According to PBE, Mg3Ni3As4 in R3m has a DOS within ~0.4 eV of EF of 0.436 states/eV per atom. According to PBE, Pt on the Au site (PtAu) in AuIn2 in Fm-3m, cubic (substituted fraction x = 1/8) (remark: doubtful) has a DOS within ~0.4 eV of EF of 0.343 states/eV per atom. According to PW91, NaSr3IrO6 in R-3c, rhombohedral has a DOS within ~0.4 eV of EF of 0.422 states/eV per atom, a spin polarisation of the electronic states near the Fermi level of -47.05 % and a maximum local spin moment of 1.060 Bohr magnetons. At the optB86b-vdW level, a neutral Se antisite on the Pd site (SePd) in cubic palladium diselenide (24-atom supercell) shows a DOS within ~0.4 eV of EF of 0.552 states/eV per atom. At the LDA level, a neutral vanadium antisite on the W site in WVSe4 in P-6m2, hexagonal (24-atom supercell) shows a DOS within ~0.4 eV of EF of 0.470 states/eV per atom, a spin polarisation of the electronic states near the Fermi level of -12.31 %, a total spin moment ms of the cell of 3.058 Bohr magnetons and a maximum local spin moment of 0.851 Bohr magnetons. At the WC level, I substituting for Te in a sheet of HfSiTe (under +0.5% of biaxial strain in its plane, 1 in 8) (remark: doubtful) shows a DOS within ~0.4 eV of EF of 0.282 states/eV per atom. According to PBE, Ta2WMoP4 in Amm2, orthorhombic has a DOS within ~0.4 eV of EF of 0.343 states/eV per atom. According to PBE, a neutral Hf-site vacancy (VHf) in hafnium nitride (HfN) in P63/mmc, hexagonal (biaxial ε∥ = +1% on (0001), 36 atoms/cell) has a DOS within ~0.4 eV of EF of 0.236 states/eV per atom.